Calculations on the splitting of Ni(CO)3* into Ni(CO)2* and CO* on the Ni2Al3(10-11) surface with aluminum as the outermost layer with r2SCAN+rVV10//rev-vdW-DF2 (remark: this method puts whole depositions too far uphill; a bond is so stretched that an adsorbate may be little more than its pieces) yield a reaction energy (each species adsorbed separately) of -0.86 eV.
Calculations on the etch step (*Si)2(*SiH)Si• + SF4(g) → (*Si)2(*SiH)SiF + SF3(g) (the dangling bond taking F from SF4) on (2×1) Si(100) with one hydrogen atom chemisorbed on each atom of the surface dimers (1.18 nm² slab model) with HSE06-D3(BJ)//r2SCAN+rVV10 with a ωB97M-V cluster correction (remark: not checked against measurements; its electronic state is in doubt) yield a reaction energy (from the separated reactants to the adsorbed products, before desorption) of -1.77 eV.
Calculations on the surface reaction CHCCHCCF2* → CCCHCCF2* + H* over θ-CuAl2(101) (Al/Cu termination) with RPBE//rev-vdW-DF2 (remark: not checked against measurements) yield a reaction energy (each species adsorbed separately) of 0.20 eV.
With optB88-vdW//rev-vdW-DF2, we obtain for CHCCCHCO* → CHCCCHC* + O* on Ir(100) (remark: not checked against measurements) a reaction energy (each species adsorbed separately) of 0.34 eV.
Calculations on the reaction O-H* + O-Ti(C5Me5)(OMe)2* → (O)2Ti(C5Me5)(OMe)* + MeOH (later ligand exchange; following O-H* + Ti(C5Me5)(OMe)3 → O-Ti(C5Me5)(OMe)2* + MeOH; the grafted Ti is bonded to one O of the surface) on amorphous SiO2 with 4.1 OH per nm² (1.45 nm² cell) with rev-vdW-DF2//r2SCAN+rVV10 (remark: not checked against measurements; may be largely strain; one patch of a glass that a learned potential made) yield a reaction energy (to the separated products) of 0.95 eV, a reaction energy (to the adsorbed products, before desorption) of 0.88 eV and a desorption energy of the gaseous product of 0.07 eV.
Calculations on the etch step (*Ge)GeI3 + I(g) → *Ge• + GeI4(g) (I• breaking the last Ge-Ge back bond) on Ge(111) with one H on each top Ge atom (A = 1.25 nm² per surface cell) with r2SCAN+rVV10 (remark: not checked against measurements; its electronic state is in doubt; other bonds change too; without the halogen atom's spin-orbit coupling) yield a reaction energy (from the separated reactants to the separated products) of 0.01 eV and a reaction energy (from the separated reactants to the adsorbed products, before desorption) of -0.42 eV.
Calculations on the surface reaction Ti(CH3)Cl3(ads) + SiI3(ads) → Ti(CH3)Cl2(ads) + SiClI3(ads) on Si/Ti-terminated Ti5Si3(0001) with RPBE//rev-vdW-DF2 (remark: this method puts whole depositions too far uphill; the program warned about an electronic state; an adsorbed state has a lower form, perhaps behind a barrier; a pose with a barely broken bond is lower) yield a reaction energy (each species adsorbed separately) of 1.38 eV.
With rev-vdW-DF2, we obtain for loss of one I atom from adsorbed SiI2 to the surface, forming SiI* and I*, on Si-terminated Mo5Si3(110) (remark: not checked against measurements) a reaction energy (each species adsorbed separately) of -0.65 eV.
With optB88-vdW//rev-vdW-DF2, we obtain for CHC(O)CHC(O)O* → CC(O)CHC(O)O* + H* on Rh(100) (remark: not checked against measurements) a reaction energy (each species adsorbed separately) of 0.04 eV.
Calculations on the reaction Al(iPr-amd)(CH3)* → Al(iPr-amd)* + CH3* on Al-terminated NiAl(100) (iPr-amd: N,N'-diisopropylacetamidinate) with optB88-vdW//rev-vdW-DF2 (remark: this method puts whole depositions too far uphill) yield a reaction energy (each species adsorbed separately) of 0.04 eV.
With r2SCAN+rVV10, we obtain for the etch step (*N)2(*NH)Si(CF3) + HF(g) → (*N)2SiF(CF3) + *NH2 (HF breaking the Si-N back bond (to *NH)) on β-Si3N4(0001) with 6.0 NH2 and 6.0 NH per nm² (1.50 nm² cell) (remark: not checked against measurements; the path runs on past a lower adduct) a reaction energy (from the separated reactants to the product) of 1.20 eV.
Calculations on the reaction Te-O + NH3 → Te-NH2 + H-O of one molecule with one Te-O bond in TeO2 in non-crystalline form (one site picked for a low-lying product, d(Te–O) = 2.12 Å, ∠Te–O–Te = 141°, attacked Te bound to 4 O, leaving O to 2 Te) with r2SCAN on r2SCAN+rVV10 geometries (remark: the same calculation in r2SCAN+rVV10 missed its lab check on reaction energies; a learned potential made the glass; other bonds change too) yield a reaction energy (from the free gas and the empty glass, negative if favourable) of 0.23 eV.
With r2SCAN+rVV10//rev-vdW-DF2, we obtain for Al(C2H5)Cl(ads) → AlCl(ads) + C2H5(ads) on mixed-terminated (Al/Ru) RuAl(110) (remark: this method puts whole depositions too far uphill; the slab's lower magnetic state isn't used) a reaction energy (each species adsorbed separately) of -0.35 eV.
Calculations on the etch step (*N)(*O)2SiF + HF(g) → (*N)(*O)SiF2 + *OH (HF breaking the Si-O back bond, with a neighbouring group of the surface as the proton's relay) on amorphous Si2N2O surface with 1.7 NH2/nm², 3.4 OH/nm² and 3.4 NH/nm² (Si site, starting neighbours F 1.59 Å, O 1.62 Å, O 1.62 Å, N 1.70 Å, the 1.62 Å bond breaks, 1.18 nm² surface cell) with rev-vdW-DF2//r2SCAN+rVV10 (remark: not checked against measurements; its edge-sharing tetrahedra may be unusually reactive; one patch of a glass that a learned potential made; one site of one small amorphous model; the surface is metastable, as it has a lower form) yield a reaction energy (from the separated reactants to the product) of -0.34 eV.
With r2SCAN+rVV10, we obtain for the reaction Si-CH3 + CH3OH → Si-OCH3 + CH4 of one molecule with one Si-CH3 bond in organosilicate glass (SiCOH) with one methyl group to three Si (modelled as Si30C10O55H30) (at one 1.83 Å bond picked for a low transition state, with the attacked Si bonded to 3 O and 1 C, and the leaving C to 3 H and 1 Si at angles of 108°, 112° and 113° to the bond) (remark: this method missed its lab check on reaction energies; the glass is a bond-switching model) a reaction energy (from the free gas and the empty glass, with the by-product removed to the gas, negative if favourable) of -1.31 eV.
With optB88-vdW//rev-vdW-DF2, we obtain for the elementary step SiHCH3(ad) → CH3(ad) + SiH(ad) on HfSi(210) terminated by Si atoms (axis order b < c < a) (remark: not checked against measurements) a reaction energy (each species adsorbed separately) of 0.85 eV.